Computed values

According to DD-r2SCAN, the Ga–Hf complex (Ga_Al–Hf_Al) in corundum (Al2O3) (lowest formation energy configuration for each q) (remark: not checked against measurements) has a relaxation volume (charge -1, Fermi level at the valence band top) of 21.3 Å³, a relaxation volume (charge -1, Fermi level at the conduction band bottom) of 13.3 Å³, a slope of the formation energy with tensile biaxial strain in the (001) plane (charge -1, Fermi level at the valence band top) of -752 meV/% and a slope of the formation energy with tensile strain under uniaxial stress along [100] (charge -1, Fermi level at the valence band top) of -265 meV/%. At the DFT (r2SCAN) level, a Ga atom (bonded to 4 O at 1.84 to 1.87 Å) (the lower in coupling of 2 such) in amorphous Ga-Zn oxide (Ga:Zn = 1:1) (defect-free, quenched sample 6) (remark: such values missed their lab check; a learned potential made the glass) shows a quadrupole coupling C_Q of ⁷¹Ga of -11.5 MHz and a field-gradient asymmetry η of 0.25.